Computed values

normal spinel magnesium aluminate, point defect Pt_Mg / DD-RSH-CAM / zero-phonon line energy E_ZPL for capture of an electron by the defect with charge +1: 5.10 eV / relaxation energy for electron capture in charge state +1: 1.17 eV / mean energy of the phonons coupled to electron capture by a center of charge +1: 93 meV / lower bound to the Huang-Rhys S factor for electron capture at a centre in charge state +1: 12.6 / classical electron capture barrier ΔEb (initial charge +1): 3.29 eV / peak emission energy Eem for electron capture at charge +1 (if radiative): 3.92 eV
Al₃GaP₄ (P4̄3m), point defect Cu_Ga, chemically ordered alloy / r2SCAN with HSE06 band edges (remark: this method missed its lab check on levels) / 0–0 transition energy for hole capture starting from charge state -2: 1.31 eV / Franck-Condon shift dFC for capture of a hole by a center of charge -2: 0.17 eV / mean phonon energy ħω for hole capture at q = -2: 36 meV / Huang–Rhys factor S (lower bound, hole capture, q = -2): 4.8 / classical barrier for nonradiative hole capture in charge state -2: 1.89 eV / emission bandwidth at 300 K for hole capture by a center of charge -2: 0.24 eV
GaP (gallium phosphide), point defect Bi_Ga / DD-RSH-CAM / zero-phonon line energy E_ZPL for capture of an electron by the defect with charge +1: 1.21 eV / relaxation energy for electron capture in charge state +1: 0.26 eV / mean energy of the phonons coupled to electron capture by a center of charge +1: 34 meV / classical electron capture barrier ΔEb (initial charge +1): 0.85 eV / peak emission energy Eem for electron capture at charge +1 (if radiative): 0.95 eV / emission FWHM at 300 K for electron capture in charge state +1: 0.29 eV
tetragonal perovskite barium titanate, point defect Pd_Ba / r2SCAN with HSE06 band edges (remark: the perfect host is probably unstable at 0 K) / zero-phonon line energy E_ZPL for capture of an electron by the defect with charge +1: 2.20 eV / relaxation energy for electron capture in charge state +1: 0.94 eV / mean energy of the phonons coupled to electron capture by a center of charge +1: 61 meV / lower bound to the Huang-Rhys S factor for electron capture at a centre in charge state +1: 15.5 / classical electron capture barrier ΔEb (initial charge +1): 0.42 eV / emission FWHM at 300 K for electron capture in charge state +1: 0.62 eV
InAlP2 (P-4m2), interstitial B / DD-RSH-CAM (remark: a lower state may be missing; a charge may not be stable; this method missed its lab check on levels) / 0–0 transition energy for hole capture starting from charge state 0: 1.56 eV / Franck-Condon shift dFC for capture of a hole by a center of charge 0: 0.33 eV / mean phonon energy ħω for hole capture at q = 0: 39 meV / Huang–Rhys factor S (lower bound, hole capture, q = 0): 8.4 / classical barrier for nonradiative hole capture in charge state 0: 1.15 eV / emission peak energy for radiative hole capture in charge state 0: 1.23 eV
Mg3CdTe4 (P-43m), Ge on Mg's site, an ordered alloy / DD-RSH-CAM / zero-phonon line energy E_ZPL for capture of an electron by the defect with charge +1: 1.91 eV / relaxation energy for electron capture in charge state +1: 0.37 eV / mean energy of the phonons coupled to electron capture by a center of charge +1: 20 meV / lower bound to the Huang-Rhys S factor for electron capture at a centre in charge state +1: 19.1 / classical electron capture barrier ΔEb (initial charge +1): 1.59 eV / peak emission energy Eem for electron capture at charge +1 (if radiative): 1.54 eV
Al₈As₇Sb (F4̄3m), vanadium-for-Al substitution, site 16e of an ordered alloy, neighbours 3×As and 1×Sb, ⟨d⟩ = 2.49 Å / HSE06 (remark: this method missed its lab check on levels) / 0–0 transition energy for hole capture starting from charge state -1: 1.48 eV / Franck-Condon shift dFC for capture of a hole by a center of charge -1: 0.19 eV / mean phonon energy ħω for hole capture at q = -1: 30 meV / Huang–Rhys factor S (lower bound, hole capture, q = -1): 6.4 / classical barrier for nonradiative hole capture in charge state -1: 2.18 eV / emission peak energy for radiative hole capture in charge state -1: 1.29 eV
MgO₂Zn (Pmc2₁), point defect Ni_Mg, chemically ordered alloy / HSE06 (remark: this method missed its lab check on levels) / zero-phonon line energy E_ZPL for capture of an electron by the defect with charge +1: 2.32 eV / relaxation energy for electron capture in charge state +1: 1.06 eV / mean energy of the phonons coupled to electron capture by a center of charge +1: 77 meV / lower bound to the Huang-Rhys S factor for electron capture at a centre in charge state +1: 13.7 / classical electron capture barrier ΔEb (initial charge +1): 0.38 eV / peak emission energy Eem for electron capture at charge +1 (if radiative): 1.27 eV
MgSe₄Zn₃ (P4̄3m), point defect C_Zn, chemically ordered alloy / r2SCAN with HSE06 band edges / 0–0 transition energy for hole capture starting from charge state 0: 1.38 eV / Franck-Condon shift dFC for capture of a hole by a center of charge 0: 0.56 eV / mean phonon energy ħω for hole capture at q = 0: 19 meV / Huang–Rhys factor S (lower bound, hole capture, q = 0): 30.1 / classical barrier for nonradiative hole capture in charge state 0: 0.29 eV / emission bandwidth at 300 K for hole capture by a center of charge 0: 0.41 eV
Al₇N₈Sc (Cm), point defect Pb_Al, chemically ordered alloy, 2a site, 4 N neighbors, mean bond length 1.91 Å / HSE06 (remark: a charge may not be stable; this method missed its lab check on levels) / 0–0 transition energy for hole capture starting from charge state 0: 3.15 eV / Franck-Condon shift dFC for capture of a hole by a center of charge 0: 0.90 eV / mean phonon energy ħω for hole capture at q = 0: 65 meV / Huang–Rhys factor S (lower bound, hole capture, q = 0): 13.9 / classical barrier for nonradiative hole capture in charge state 0: 1.40 eV / emission peak energy for radiative hole capture in charge state 0: 2.25 eV
Al₇GaN₈ (Cm), point defect Ca_Al, chemically ordered alloy, 2a site, 4 N neighbors, mean bond length 1.90 Å / DD-RSH-CAM (remark: a lower state may be missing; this method missed its lab check on levels) / zero-phonon line energy E_ZPL for capture of an electron by the defect with charge 0: 4.39 eV / relaxation energy for electron capture in charge state 0: 0.84 eV / mean energy of the phonons coupled to electron capture by a center of charge 0: 75 meV / lower bound to the Huang-Rhys S factor for electron capture at a centre in charge state 0: 11.2 / classical electron capture barrier ΔEb (initial charge 0): 3.78 eV / peak emission energy Eem for electron capture at charge 0 (if radiative): 3.55 eV
rhombohedral lanthanum aluminate (R3̄c), point defect Wᵢ / HSE06 (remark: a lower state may be missing; the guest may have taken a host atom's site; this method missed its lab check on levels) / 0–0 transition energy for hole capture starting from charge state +4: 2.77 eV / Franck-Condon shift dFC for capture of a hole by a center of charge +4: 1.08 eV / mean phonon energy ħω for hole capture at q = +4: 84 meV / Huang–Rhys factor S (lower bound, hole capture, q = +4): 13.0 / classical barrier for nonradiative hole capture in charge state +4: 0.66 eV / emission peak energy for radiative hole capture in charge state +4: 1.69 eV
hafnon (hafnium silicate), point defect Ag_Hf / DD-RSH-CAM / 0–0 transition energy for hole capture starting from charge state -3: 4.74 eV / Franck-Condon shift dFC for capture of a hole by a center of charge -3: 1.05 eV / mean phonon energy ħω for hole capture at q = -3: 83 meV / Huang–Rhys factor S (lower bound, hole capture, q = -3): 12.7 / classical barrier for nonradiative hole capture in charge state -3: 3.26 eV / emission peak energy for radiative hole capture in charge state -3: 3.69 eV
AlGa₃P₄ (P4̄3m), point defect Hf_Ga, chemically ordered alloy / r2SCAN with HSE06 band edges + a polaron self-interaction correction (remark: this method missed its lab check on levels) / 0–0 transition energy for hole capture starting from charge state 0: 1.55 eV / Franck-Condon shift dFC for capture of a hole by a center of charge 0: 0.09 eV / emission bandwidth at 300 K for hole capture by a center of charge 0: 0.16 eV
Si₂CN₄ (silicon carbodiimide nitride) (Aea2), point defect W_Si / HSE06 / zero-phonon line energy E_ZPL for capture of an electron by the defect with charge +1: 3.12 eV / relaxation energy for electron capture in charge state +1: 0.80 eV / mean energy of the phonons coupled to electron capture by a center of charge +1: 124 meV / classical electron capture barrier ΔEb (initial charge +1): 1.69 eV / peak emission energy Eem for electron capture at charge +1 (if radiative): 2.32 eV / emission FWHM at 300 K for electron capture in charge state +1: 0.75 eV
MgSe₈Zn₇ (F4̄3m), point defect P_Mg, chemically ordered alloy / r2SCAN with HSE06 band edges / 0–0 transition energy for hole capture starting from charge state 0: 1.65 eV / Franck-Condon shift dFC for capture of a hole by a center of charge 0: 0.82 eV / mean phonon energy ħω for hole capture at q = 0: 11 meV / Huang–Rhys factor S (lower bound, hole capture, q = 0): 77.6 / classical barrier for nonradiative hole capture in charge state 0: 0.21 eV / emission bandwidth at 300 K for hole capture by a center of charge 0: 0.49 eV